Crystal	Space group	Case	Functional	Remark	Result
Sn2Si2CGe3	Amm2	at 6 GPa	HSE	-	lowest ω_opt(Γ) (< 0 if imaginary) 39.79 cm⁻¹
La4AlGa3	Cm	+2% biaxial strain in the (001) plane	CHGNet 0.3.0 (machine-learned potential)	doubtful: it relaxed to a cell whose proportions differ from the given one's by over 8%	lowest ω_opt(Γ) (< 0 if imaginary) 41.39 cm⁻¹
Al5P4As	I-4m2	-	GFN1-xTB (tight binding)	-	lowest ω_opt(Γ) (< 0 if imaginary) 70.66 cm⁻¹
monoclinic CoS₆V₂	C2/m, monoclinic	-	rVV10	-	lowest ω_opt(Γ) (< 0 if imaginary) -87.05 cm⁻¹
tetragonal Ag₂GeS₄Zn	I4̄2m, tetragonal	-	MACE-MPA-0 (machine-learned potential)	-	lowest ω_opt(Γ) (< 0 if imaginary) 45.86 cm⁻¹
HgZnSeTe	Cc	-	PET-OMAD-S (machine-learned potential)	-	lowest ω_opt(Γ) (< 0 if imaginary) 26.84 cm⁻¹
orthorhombic CuLaSe₂	Pmma, orthorhombic	constrained to the LaCuS₂ lattice	MACE-MPA-0 (machine-learned potential)	-	lowest ω_opt(Γ) (< 0 if imaginary) -40.62 cm⁻¹
Co2HfSi2	I4/mmm	+1% biaxial strain in the (110) plane	r²SCAN	-	lowest ω_opt(Γ) (< 0 if imaginary) 133.4 cm⁻¹
CsRb3Cu2O4	Amm2	-	GGA-PBEsol	-	lowest ω_opt(Γ) (< 0 if imaginary) 44.76 cm⁻¹
monoclinic GaSb₃SeTe₅	Pm, monoclinic	-	r2SCAN+D3(BJ)	-	lowest ω_opt(Γ) (< 0 if imaginary) 18.61 cm⁻¹
orthorhombic Au₅Ti	Cmmm, orthorhombic	pressurized to 10 GPa	GGA-PBEsol	-	lowest ω_opt(Γ) (< 0 if imaginary) 70.45 cm⁻¹
D022 TaAl3	I4/mmm	-1.5% biaxial strain in the (100) plane, other dimensions held	r²SCAN	-	lowest ω_opt(Γ) (< 0 if imaginary) 173.5 cm⁻¹
cubic MoPdTiZr	F4̄3m, cubic	-	GGA-PBEsol	-	lowest ω_opt(Γ) (< 0 if imaginary) 174.7 cm⁻¹; electron-phonon coupling constant λ 0.135; average distance an electron travels between collisions at room temperature 14.22 nm
TaAgAl	Imma	-	GGA-PBEsol	-	lowest ω_opt(Γ) (< 0 if imaginary) 42.61 cm⁻¹
NbTi3Ge2	I4mm	-	GGA-PBEsol	-	lowest ω_opt(Γ) (< 0 if imaginary) 115.0 cm⁻¹
trigonal S₂Se₄Sn₂V	P3m1, trigonal	constrained to the TaSn₂S₂Se₄ lattice	rVV10	-	lowest ω_opt(Γ) (< 0 if imaginary) -118.3 cm⁻¹